single cobalt adatom on Cu(111) whose surface layer is a quarter Mn by r²SCAN+rVV10 (remark: this method missed its lab check on metal adatoms; the added element's arrangement is assumed) => adsorption energy from the free atom (negative if bound) -3.330 eV
isolated Mg adatom on clean β-Mo2N(001) by RPBE (remark: the same calculation in r2SCAN+rVV10 missed its lab check on metal adatoms) => adsorption energy from the free atom (negative if bound) -1.151 eV
single Al atom adsorbed on monolayer 1T-ZrS2 by HSE06+D3(BJ)//r²SCAN+rVV10 (remark: the same calculation in r2SCAN+rVV10 missed its lab check on metal adatoms; the program warned about an electronic state; may depend on the cell and k-mesh) => adsorption energy from the free atom (negative if bound) -2.653 eV
single tungsten adatom on Al(111) whose surface layer is a quarter Pt by RPBE (remark: the same calculation in r2SCAN+rVV10 missed its lab check on metal adatoms; a lower site may have been missed; the adatom is metastable, as it's lower once it enters or rearranges the surface; the added element's arrangement is assumed) => adsorption energy from the free atom (negative if bound) -3.520 eV
single Ru adatom on monolayer h-BN under 1.5% of biaxial tension by rev-vdW-DF2 (remark: the same calculation in r2SCAN+rVV10 missed its lab check on metal adatoms) => adsorption energy from the free atom (negative if bound) -1.322 eV
a single Re adatom on bare MgO(100) by HSE06+D3(BJ)//r²SCAN+rVV10 (remark: the same calculation in r2SCAN+rVV10 missed its lab check on metal adatoms) => adsorption energy from the free atom (negative if bound) -1.051 eV
Ge adatom on Ir(100) by r²SCAN+rVV10 (remark: not checked against measurements) => adsorption energy from the free atom (negative if bound) -6.430 eV
adsorbed Re monomer on fully F-capped Si(111) (one F per topmost Si) by r²SCAN+rVV10 (remark: this method missed its lab check on metal adatoms; the adatom is metastable, as it's lower once it enters or rearranges the surface; an idealized termination) => adsorption energy from the free atom (negative if bound) -3.805 eV